DFT results

intermetallic V2MoRh in P4/mmm, #123; MACE-MPA-0 (machine-learned potential) (remark: without LO-TO splitting); highest-frequency Γ mode without LO–TO splitting: 248 cm-1
intermetallic NbPt3 in Pm-3m, #221, +1% isotropic strain within the (001) plane; r2SCAN (remark: without LO-TO splitting); highest-frequency Γ mode without LO–TO splitting: 164 cm-1
silver thallium bismuth oxide Ag3Tl2BiO6 in C2/m, #12, under biaxial strain of +1.6% in the (100) plane, other dimensions fixed; PET-OMAD-S (machine-learned potential) (remark: without LO-TO splitting); highest-frequency Γ mode without LO–TO splitting: 501 cm-1
calcium scandium nitride CaSc3N in Pm-3m, #221; PET-OMat-S (machine-learned potential) (remark: without LO-TO splitting); highest-frequency Γ mode without LO–TO splitting: 277 cm-1
CsInF2Cl2 in P4/mmm; PBEsol (remark: without LO-TO splitting); highest-frequency Γ mode without LO–TO splitting: 452 cm-1
sodium cadmium phosphide NaCdP in F-43m, #216; PBEsol (remark: doubtful; without LO-TO splitting); highest-frequency Γ mode without LO–TO splitting: 257 cm-1
Al2BNP2 in Cm, #8; r2SCAN (remark: without LO-TO splitting); highest-frequency Γ mode without LO–TO splitting: 835 cm-1
antiperovskite Ca3SnO, -0.75% isotropic strain within the (111) plane; optB88-vdW (remark: without LO-TO splitting); highest-frequency Γ mode without LO–TO splitting: 312 cm-1
D022 TiAl3; LDA (remark: without LO-TO splitting); highest-frequency Γ mode without LO–TO splitting: 357 cm-1
intermetallic TiNi2 in Fd-3m, #227, uniaxial strain ε = +1.6% along [001]; EAM (force field) (remark: without LO-TO splitting); highest-frequency Γ mode without LO–TO splitting: 401 cm-1
PoO2 in Fm-3m, #225, under biaxial strain of +3% in the (001) plane, other dimensions fixed; PBEsol (remark: without LO-TO splitting); highest-frequency Γ mode without LO–TO splitting: 435 cm-1
strontium manganese fluoride SrMnF6 in R-3m, #166; HSE06 (remark: without LO-TO splitting); highest-frequency Γ mode without LO–TO splitting: 635 cm-1